First-principles data

PET-OMat-S (machine-learned potential) gives Nb substituting for Ti in HfTiO4 [I-4m2] (under -1.6% of biaxial strain in the (001) plane, 1 in 5) a substitutional energy of 1.71 eV.
RPBE gives Ga substituting for Si in GeSi2O6 [C2] (1 in 8) (remark: doubtful: it includes the strain energy of another functional's geometry) a substitutional energy of 5.42 eV.
PET-MAD-S 1.6 (machine-learned potential) gives a Zr-for-In substitution in tetragonal GaInSb3Sc [I4mm] (1 of 5 replaced) a substitutional energy of -0.68 eV.
LDA gives Ga substituting for Si in SiGe [R-3m] (1 in 14) a substitutional energy of 0.45 eV.